DFT results

| Crystal | System | Theory | Remark | ¹⁷O quadrupole coupling C_Q (eQV_zz/h) [MHz] | EFG asymmetry parameter η |
|---|---|---|---|---|---|
| amorphous InGaZnO4 | O atom (bonded to 1 In, 1 Ga and 2 Zn; 3.84 Å from the defect) at interstitial H (charge -1; as a hydroxyl; nearest metals Zn at 2.5 Å, Zn at 2.5 Å, Ga at 2.7 Å, In at 2.9 Å and Ga at 3.0 Å) | r²SCAN | such values missed their lab check; a learned potential made the glass; it may ionize in a larger cell; metals trap two of the electrons, and in HSE06 such forms are almost never as stable as charge +1 | -2.37 | 0.80 |